Within r²SCAN, the (110) facet of EuHg intermetallic in Pm-3m (EuHg-terminated, with EuHg beneath) is found to have a moment within spheres of topmost atoms (Eu) of 7.00 μB.